1. trigonal ordered MoSe0.5S1.5 (P3m1): r²SCAN+rVV10 magnetic moment 0.0 μB/atom
2. orthorhombic arsenic(V) sulfide (Fdd2): r²SCAN+rVV10 theoretical density 2.68 g/cm³, energy relative to competing phases 65 meV per atom, cohesive energy per atom 3.11 eV per atom
3. hexagonal Sc7P3 (P63mc): r²SCAN+rVV10 (remark: the magnetic order is undecided) largest atom-resolved magnetic moment 0.15 μB, μ_0M_s 0.07 T, spin polarization ratio at the Fermi energy (absolute value) 29 %
4. Gd2Fe17C3 (R-3m): r2SCAN E_form 0.0 eV per atom
5. rhombohedral Hf2Ti2C3 (R-3m): r2SCAN E_form -0.9 eV per atom
6. tetragonal AgZn2GaO4 (I-42m), (102) surface plane: r2SCAN surface energy γ 1.1 J/m²
7. HfNbSn (I4/mmm): r2SCAN theoretical density 10.36 g/cm³, energy relative to competing phases -2 meV per atom, cohesive energy per atom 5.70 eV per atom, density of states at the Fermi level 0.42 per eV per atom
8. tetragonal Nb5W3 (P4/mmm): Ziman's formula (on r²SCAN's electron-phonon coupling, with PBEsol's spin-orbit correction) relative increase in electron-phonon resistivity with temperature at 300 K in r²SCAN (spin-orbit correction included, if any) 0.366 % per K
9. trigonal ordered GaSe0.5S0.5 (P3m1): HSE06 calculated direct band gap 2.43 eV, calculated Eg^SOC 1.53 eV
10. cubic calcium peroxide (Pa-3): r2SCAN E_form -2.1 eV per atom; vs experiment: CaO2 (CaC2 type, I4/mmm): formation enthalpy -157.5 kcal/mol (298 K)
11. monoclinic Ti6CSe2 (C2/m): r²SCAN, for the best-conducting or the mean polarisation (remark: above a zero of ε1 at 1.22 eV that is too damped to count) lowest plasmon energy (best-conducting or mean polarization) 20.40 eV
12. orthorhombic AgZnGaTe3 (C2221): HSE06 average volume per atom 30 Å³/atom
13. tetragonal LuCuAsO (P4/nmm), (201) surface plane: r2SCAN surface energy γ 1.0 J/m²
14. chalcopyrite silver gallium diselenide: r²SCAN+rVV10 lattice thermal conductivity along the most conductive direction at 300 K (BTE, r2SCAN) 0.70 W m⁻¹ K⁻¹, κL enhancement of the isotopically pure crystal over natural abundance at 300 K in r2SCAN with van der Waals interactions 0.83 %
15. trigonal CaZn2P2 (P-3m1): r²SCAN+rVV10 E_form -0.8 eV per atom
16. ThIr2Si2 (P4/nmm): r2SCAN bulk resistivity at room temperature 54 uOhm cm